NiAl(110) (clean surface), reaction [C4H9S]* + HfCl4 → Cl* + [C4H9S]HfCl3 at a full inhibitor layer of butanethiol (bound by BuSH → C4H9S* + ½ H2; 6.5 per nm²), 0.92 nm² cell
functional: r2SCAN+rVV10
remark: an inhibitor lifts off the surface, over an unknown barrier; an unconfirmed saddle
Bader charge of the reacting Al atom at the transition state: 1.97 e
Bader charge of the reacting S atom at the transition state: -0.57 e
Bader charge of the reacting Hf atom at the transition state: 2.32 e
Bader charge of the reacting Cl atom at the transition state: -0.81 e

amorphous Al2O3 slab terminated by 7.2 F per nm², reaction MoCl5 → MoCl4* + Cl*, 1.11 nm² cell
functional: r2SCAN+rVV10
remark: one patch of a glass that a learned potential made; the saddle may be that of another motion; the slab has a lower form
Bader charge of the reacting Al atom at the transition state: 2.58 e
Bader charge of the reacting F atom at the transition state: -0.81 e
Bader charge of the reacting Mo atom at the transition state: 2.16 e
Bader charge of the reacting Cl atom at the transition state: -0.83 e